{"compound": "ZrSn3S8", "space_group": "P3m1", "system": "Nb substituting for Sn (site 1 of 3), 1 in 9", "method": "rVV10", "remark": "doubtful", "cell spin magnetic moment [μB]": 0.249, "maximum atom-resolved spin moment [μB]": 0.072}
{"compound": "Rb4Cl3Br", "space_group": "I4/mmm", "system": "Ba_Rb center (next to 2 Br and 4 Cl), 1 in 16", "method": "DFT (PBEsol)", "remark": "doubtful", "cell spin magnetic moment [μB]": 0.250, "maximum atom-resolved spin moment [μB]": 0.047}
{"compound": "YSc2Al3N6", "space_group": "P-3m1", "system": "C_N center (next to 6 Al), 1 in 24", "method": "TM", "cell spin magnetic moment [μB]": 0.986, "maximum atom-resolved spin moment [μB]": 0.263}
{"compound": "AgP2BiS6", "space_group": "P-1", "system": "As_S center (site 2 of 6), 1 in 24", "method": "r2SCAN meta-GGA", "cell spin magnetic moment [μB]": 1, "maximum atom-resolved spin moment [μB]": 0.299}